We ran TASK on an O vacancy with added NH near the a-SiO2/a-InGaZnO4 interface (6.4 Å into the amorphous InGaZnO4 from interface 1) (remark: one site in one model; shallow levels aren't counted; the passivant doesn't stay bonded at the defect; a nearby site is lower; a lower state of another sort isn't counted; includes a wider rearrangement of the stack; a more oxidized form may be more stable) and found that its stable defect charge at EF − EV = 0, with EV that of a-InGaZnO4 is 6 e.